Calculated properties

- non-crystalline InGaZnO4, Zn atom (bonded to 4 O; 3.14 Å from the defect) at interstitial H (charge -1; as a hydroxyl; nearest metals Zn at 2.5 Å, Ga at 2.7 Å, Zn at 2.7 Å, In at 2.8 Å and Zn at 2.8 Å): HSE06 on r2SCAN geometries (remark: such values missed their lab check; a learned potential made the glass; metals trap two of the electrons, and in HSE06 such forms are almost never as stable as charge +1; includes a lasting rearrangement of the glass) C_Q (e²qQ/h) of ⁶⁷Zn 19.8 MHz